First-principles data

According to PET-MAD-S 1.6 (machine-learned potential), NbWC [#129] has a volume of 13.1 A^3/atom.
At the PBE level, Ta3Sb [Pm-3n] shows a DOS near E_F (about ±0.2 eV) of 0.344 states/eV per atom.
According to PBE, B1 RbF (P = 2 GPa) (remark: doubtful) has a directionally averaged hole effective mass (harmonic mean) of 2.402 m_e.
According to PBEsol, Ge5Si [#156] (biaxial ε_∥ = +1.5%, (11-20) plane) has a volume of 23.0 A^3/atom.
According to PBE+D3(BJ), ordered Ga0.5Al0.5P0.5Sb0.5 [#25] (-3.6% strain applied along the [010] axis) has a volume of 23.8 A^3/atom.
According to PBEsol, anti-CdCl2-type Cs2O (P = 4.5 GPa) has a directionally averaged hole effective mass (harmonic mean) of 1.121 m_e, a shear modulus (VRH average) of 11.98 GPa, an aggregate Young's modulus Y (VRH) of 32.58 GPa, a second-order elastic constant C11 of 50.59 GPa and a second-order elastic constant C12 of 29.38 GPa.
At the PBEsol level, TiNb2CN2 [#187] shows a volume of 10.5 A^3/atom.
At the PBEsol level, CaMg2Bi2 [P-3m1] (remark: without LO-TO splitting) shows a highest optical phonon frequency at Γ of 233 1/cm.
At the PBE level, gamma-TiAl [#123] (biaxial ε_∥ = +1.5%, (001) plane) shows a volume of 16.5 A^3/atom.
At the r2SCAN level, rock-salt GaTe [#225] shows an electrical resistivity at 300 K of 17.2 micro-ohm cm.
At the PBEsol level, hcp Mg [P63/mmc] (at 6 GPa) shows a phonon-induced electrical resistivity parallel to the basal plane at room temperature of 3.131 micro-ohm cm, a phonon-limited resistivity along the c axis at room temperature of 2.787 micro-ohm cm, a total EPC strength λ of 0.181 and a conduction-electron mean free path at room temperature of 33.51 nm. As measured, Mg (P63/mmc) at ambient pressure has a resistivity of 4.67 μΩ cm (single crystal, in the basal plane, 300 K) and an electron–phonon coupling constant of 0.28 (point-contact (transport-like) lambda, free-electron model, point-contact spectroscopy). As measured, Mg (hcp, P63/mmc) at ambient pressure has a resistivity of 3.85 μΩ cm (single crystal, along c, 293 K).
At the PBEsol level, alpha-MoB2 shows a DOS near E_F (about ±0.2 eV) of 0.486 states/eV per atom, a mean Fermi speed of 6.541 10⁵ m/s, a direction-averaged ω_p of 8.338 eV, a basal-plane Drude plasma energy ħω_p of 7.955 eV, an ω_p ∥ c of 9.054 eV and a ρ_0λ averaged over transport directions of 5.156 10⁻¹⁶ Ω m².
At the PET-OMAD-S (machine-learned potential) level, NaH [Fm-3m] shows a Poisson's ratio (Hill) of 0.179, a longitudinal wave velocity of the polycrystalline aggregate of 5.680 km s⁻¹, a shear sound speed (polycrystalline) of 3.551 km s⁻¹ and a θ_D from elastic constants of 485.8 K.
According to PBEsol, Li2RhIn [#216] (using the Li2AgIn cell parameters) has an average nearest-neighbor distance of 2.806 angstrom and an average Rh-site bond length (8 nearest neighbors) of 2.806 angstrom.
At the r2SCAN level, diamond cubic Sn (biaxial ε_∥ = +0.8%, (110) plane) shows a volumetric mass density of 5.505 g cm⁻³, an average nearest-neighbor distance of 2.850 angstrom, a shortest Sn–neighbor distance in the first coordination shell of 2.850 angstrom, a longest Sn–neighbour distance in the first coordination sphere of 2.859 angstrom and a strain perpendicular to the (110) plane of -0.501 %. Measurements on unstrained Sn (gray, Fd-3m) find a density of 5.76 g/cm³.
At the PBEsol level, CuAu-ordered Ga0.5Al0.5N [#115] (biaxial ε_∥ = +1%, (001) plane) shows an incompressibility of 188 GPa.